{"formula": "AsSeS", "sg": "#12", "case": "CB electrons", "xc": "r2SCAN + SOC", "remark": "The undoped crystal's own electrons and holes change the coefficient by 10 μV/K or more up to 10¹⁹ per cm³ at 600 K and up to 10²⁰ at 900 K, and the second set's often at heavier doping and lower temperature too. Those values hang on the gap, and on giving electrons and holes the same relaxation time. r2SCAN usually makes a gap too narrow. HSE06 gives these bands a gap of 0.69 eV", "Seebeck coefficient (1e+18 cm⁻³ doping, 900 K) [uV/K]": -34, "Seebeck coefficient (1e+19 cm⁻³ doping, 900 K) [uV/K]": -91, "Seebeck coefficient (1e+20 cm⁻³ doping, 900 K) [uV/K]": -185, "Seebeck coefficient (1e+21 cm⁻³ doping, 900 K) [uV/K]": -73}
{"formula": "NiPt3", "sg": "P4/mmm", "xc": "r²SCAN", "Ni-projected ⟨ωph⟩ [cm⁻¹]": 200, "Pt-projected ⟨ωph⟩ [cm⁻¹]": 119}
{"formula": "CaCo2As2", "sg": "I4/mmm", "xc": "r²SCAN", "mean on-site interatomic force constant (IFC) for Ca [N/m]": 69, "mean on-site interatomic force constant (IFC) for Co [N/m]": 149, "mean on-site interatomic force constant (IFC) for As [N/m]": 177}
{"formula": "ZnLaCsTe3", "sg": "#63", "case": "300 K", "xc": "r2SCAN+rVV10", "frequency at 50% cumulative lattice thermal conductivity [cm⁻¹]": 30, "frequency at 90% cumulative lattice thermal conductivity [cm⁻¹]": 87}
{"formula": "BaZn2(BO3)2", "sg": "P212121", "case": "electrons", "xc": "r2SCAN + SOC", "Seebeck coefficient (1e+18 cm⁻³ doping, 300 K) [uV/K]": -398, "Seebeck coefficient (1e+19 cm⁻³ doping, 300 K) [uV/K]": -208, "Seebeck coefficient (1e+20 cm⁻³ doping, 300 K) [uV/K]": -65}
{"formula": "Y4O4S3", "sg": "#38", "xc": "r²SCAN", "band center of the strongest IR absorption [cm⁻¹]": 366, "integrated IR intensity (strongest peak) [km/mol]": 2189, "total infrared intensity [km/mol]": 8139, "highest polar longitudinal optical phonon frequency [cm⁻¹]": 572}
{"formula": "BaPt", "sg": "P63/mmc", "xc": "r²SCAN", "Raman shift of the strongest line [cm⁻¹]": 89}
{"formula": "Al3InSb4", "sg": "#215", "xc": "r2SCAN and r2SCAN+rVV10", "remark": "signs depend on the cell's orientation", "lattice-mediated part of the Pockels coefficient r41 [pm/V]": 0.55}